Simulation summary

Within r2SCAN, for the best-conducting or the mean polarisation, hexagonal TaS (P$\bar{6}$m2) is found to have a first plasmon energy E$_p$ (best-conducting or mean polarisation) of 2.07 eV.
trigonal Ca$_2$YSe$_3$ (P$\bar{3}$m1) (wavelength: 633, thickness: 10) was studied in PBEsol, for the best-conducting or the mean polarisation, where its first plasmon energy E$_p$ (best-conducting or mean polarisation) equals 1.60 eV and its photon energy for an interband contribution of 1 to the imaginary permittivity (light polarized along the best-conducting direction or polarization-averaged) equals 0.85 eV.
Within r2SCAN+rVV10, for the best-conducting or the mean polarisation, orthorhombic Sr$_3$MgIn (Cmcm) is found to have a first plasmon energy E$_p$ (best-conducting or mean polarisation) of 9.52 eV.
Within r2SCAN, for the best-conducting or the mean polarisation, orthorhombic HoCoSi$_2$ (Cmcm) (remark: above a zero of ε1 at 2.11 eV that is too damped to count) is found to have a first plasmon energy E$_p$ (best-conducting or mean polarisation) of 17.58 eV.
LiZn3Ga (Cmcm) was studied in r2SCAN, for the best-conducting or the mean polarisation, where its first plasmon energy E$_p$ (best-conducting or mean polarisation) equals 12.45 eV.
Within PBEsol, for the best-conducting or the mean polarisation, rhombohedral Ga$_3$Te (R$\bar{3}$m) (wavelength: 633, thickness: 10) is found to have a first plasmon energy E$_p$ (best-conducting or mean polarisation) of 14.14 eV.
Sc2SbTe (P63/mmc) was studied in r2SCAN, for the best-conducting or the mean polarisation (remark: above a zero of ε1 at 0.95 eV that is too damped to count), where its first plasmon energy E$_p$ (best-conducting or mean polarisation) equals 15.99 eV.
rhombohedral In$_3$Se$_2$ (R$\bar{3}$m) was studied in r2SCAN+rVV10, for the best-conducting or the mean polarisation (remark: above a zero of ε1 at 0.58 eV that is too damped to count), where its first plasmon energy E$_p$ (best-conducting or mean polarisation) equals 13.47 eV.
Within r2SCAN+rVV10, for the best-conducting or the mean polarisation, hexagonal Ta$_5$Ge$_3$B (P6$_3$/mcm) (remark: above a zero of ε1 at 1.33 eV that is too damped to count) is found to have a first plasmon energy E$_p$ (best-conducting or mean polarisation) of 21.15 eV.
Within r2SCAN, for the best-conducting or the mean polarisation, hexagonal La$_2$Co$_2$Cl (P$\bar{6}$m2) (remark: above a zero of ε1 at 0.45 eV that is too damped to count) is found to have a first plasmon energy E$_p$ (best-conducting or mean polarisation) of 9.30 eV.
WRu3 (P-6m2) was studied in r2SCAN+rVV10, for the best-conducting or the mean polarisation (remark: above a zero of ε1 at 1.18 eV that is too damped to count), where its first plasmon energy E$_p$ (best-conducting or mean polarisation) equals 10.96 eV.
Within r2SCAN, for the best-conducting or the mean polarisation, rhombohedral Ti$_8$C$_3$N$_4$ (R$\bar{3}$m) (remark: above a zero of ε1 at 2.18 eV that is too damped to count) is found to have a first plasmon energy E$_p$ (best-conducting or mean polarisation) of 12.81 eV.
Within r2SCAN, for the best-conducting or the mean polarisation, orthorhombic Bi$_2$O$_2$(BO$_3$) (Cmc2$_1$) (remark: above a zero of ε1 at 1.16 eV that is too damped to count) is found to have a first plasmon energy E$_p$ (best-conducting or mean polarisation) of 10.89 eV.
Within r2SCAN, for the best-conducting or the mean polarisation, orthorhombic HoNiSn (Pnma) (remark: above a zero of ε1 at 1.22 eV that is too damped to count) is found to have a first plasmon energy E$_p$ (best-conducting or mean polarisation) of 14.82 eV.
Within r2SCAN+rVV10, for the best-conducting or the mean polarisation, orthorhombic La$_5$In$_2$ (Ibam) is found to have a first plasmon energy E$_p$ (best-conducting or mean polarisation) of 11.18 eV.
tetragonal Y$_4$SbSe$_3$ (I4/mmm) was studied in r2SCAN, for the best-conducting or the mean polarisation, where its first plasmon energy E$_p$ (best-conducting or mean polarisation) equals 2.00 eV.
Within r2SCAN, for the best-conducting or the mean polarisation, Cr3Si-type Ti$_3$Hg (remark: above a zero of ε1 at 0.20 eV that is too damped to count) is found to have a first plasmon energy E$_p$ (best-conducting or mean polarisation) of 6.56 eV.
NbFeSi (Pnma) was studied in r2SCAN+rVV10, for the best-conducting or the mean polarisation (remark: above a zero of ε1 at 0.45 eV that is too damped to count), where its first plasmon energy E$_p$ (best-conducting or mean polarisation) equals 20.61 eV.
Within r2SCAN, for the best-conducting or the mean polarisation, LaSnO (P4/nmm) (remark: above a zero of ε1 at 1.10 eV that is too damped to count) is found to have a first plasmon energy E$_p$ (best-conducting or mean polarisation) of 13.22 eV.
Within r2SCAN+rVV10, for the best-conducting or the mean polarisation, CaY3Se4 (Cmmm) is found to have a first plasmon energy E$_p$ (best-conducting or mean polarisation) of 2.40 eV.
Within r2SCAN, for the best-conducting or the mean polarisation, orthorhombic CaCuIn$_2$ (Cmcm) (remark: above a zero of ε1 at 1.25 eV that is too damped to count) is found to have a first plasmon energy E$_p$ (best-conducting or mean polarisation) of 11.79 eV.
Within PBEsol, for the best-conducting or the mean polarisation, η-Zr$_4$Pd$_2$O (wavelength: 633, thickness: 10) (remark: above a zero of ε1 at 0.46 eV that is too damped to count) is found to have a first plasmon energy E$_p$ (best-conducting or mean polarisation) of 13.74 eV.
Within r2SCAN+rVV10, for the best-conducting or the mean polarisation, tetragonal Ac$_5$GaTe$_4$ (I4/m) (remark: above a zero of ε1 at 1.05 eV that is too damped to count) is found to have a first plasmon energy E$_p$ (best-conducting or mean polarisation) of 11.21 eV.
tetragonal Mn$_2$Fe$_3$Pb (I4$_1$/amd) was studied in r2SCAN, for the best-conducting or the mean polarisation (remark: above a zero of ε1 at 3.36 eV that is too damped to count), where its first plasmon energy E$_p$ (best-conducting or mean polarisation) equals 14.79 eV.
Within r2SCAN, for the best-conducting or the mean polarisation, orthorhombic Ta$_3$WTe$_2$S$_6$ (Imm2) (remark: above a zero of ε1 at 0.95 eV that is too damped to count) is found to have a first plasmon energy E$_p$ (best-conducting or mean polarisation) of 21.15 eV.
Within r2SCAN, for the best-conducting or the mean polarisation, orthorhombic MgPd$_2$Si (Cmcm) (remark: above a zero of ε1 at 5.04 eV that is too damped to count) is found to have a first plasmon energy E$_p$ (best-conducting or mean polarisation) of 17.13 eV.
Sr3In2 (I4/mmm) was studied in r2SCAN+rVV10, for the best-conducting or the mean polarisation, where its first plasmon energy E$_p$ (best-conducting or mean polarisation) equals 9.67 eV.
Within r2SCAN, for the best-conducting or the mean polarisation, Cu2Sn (P63/mmc) is found to have a first plasmon energy E$_p$ (best-conducting or mean polarisation) of 12.49 eV.
Within r2SCAN+rVV10, for the best-conducting or the mean polarisation, tetragonal Sc$_2$GeO$_2$ (I4/mmm) is found to have a first plasmon energy E$_p$ (best-conducting or mean polarisation) of 2.20 eV.
Within r2SCAN, for the best-conducting or the mean polarisation, tetragonal Zr$_2$Ir (I4/mcm) (remark: above a zero of ε1 at 0.44 eV that is too damped to count) is found to have a first plasmon energy E$_p$ (best-conducting or mean polarisation) of 15.54 eV.
hexagonal Zr$_5$Al$_3$C (P6$_3$/mcm) was studied in r2SCAN, for the best-conducting or the mean polarisation (remark: above a zero of ε1 at 1.17 eV that is too damped to count), where its first plasmon energy E$_p$ (best-conducting or mean polarisation) equals 16.25 eV.
bct Sn (I4/mmm) was studied in r2SCAN, for the best-conducting or the mean polarisation, where its first plasmon energy E$_p$ (best-conducting or mean polarisation) equals 13.43 eV.